Calculated properties

Fe4CoBi5O15 (space group P1); r2SCAN+U; electron effective mass for density of states calculations 13 m_e; conduction band effective density of states Nc at 300 K 1.2e+21 cm⁻³; E(next same-spin CB) − E(lowest CB) 0.01 eV; effective mass of a hole (m*h) 1.7 m_e; density-of-states mass md* for holes 2.8 m_e; effective density of states for holes at T = 300 K 1.2e+20 cm⁻³